Calculated properties

ZrSi2 [Cmcm], Li_{Zr} center by DFT-r2SCAN -> Bader charge of Li 0.87 e, magnetic moment of Li 0 μB, relaxation volume -2.7 Å³, shortest Li-Si distance 2.67 Å
monoclinic HfO2 [P21/c], Mg on Hf's site next to interstitial Li, charge -1, atom: Li with 5 O at 1.90 to 2.07 Å, 1 Mg at 2.30 Å and 1 Hf at 2.71 Å, part of the defect by DFT-r2SCAN -> Bader charge of Li (ground state) 0.84 e
wurtzite GaN [P63mc], Li on Ga's site next to S on N's site, charge -1, atom: Li with 3 N at 1.96 to 1.97 Å and 1 S at 2.22 Å, part of the defect by DFT-r2SCAN -> Bader charge of Li (ground state) 0.82 e
quartz (SiO2) [P3_221], Hf_{Si}–Li_{i} complex, charge +1, atom: Li with 4 O at 1.98 to 1.99 Å and 1 Si at 2.59 Å, part of the defect by DFT-r2SCAN -> Bader charge of Li (ground state) 0.87 e
AlN [F-43m], interstitial Li at the intrinsic stacking fault on (111), charge +1 by r2SCAN (VASP) -> Bader charge of Li (on the lowest site in the fault) 0.8 e, shortest Li-N distance (on the lowest site in the fault) 1.909 Å, Bader charge of Li (far from the fault) 0.8 e, shortest Li-N distance (far from the fault) 1.859 Å
an extra Li atom in amorphous Ti42Si8N50, relaxed from the largest voids, mean over sites by DFT-r2SCAN (remark: a learned potential made the glass) -> Bader charge of Li (at rest) 0.88 e, Bader volume of Li (at rest) 3.2 Å³, magnetic moment of Li (at rest) 0 μB, distance from Li to its nearest atom (at rest) 2.00 Å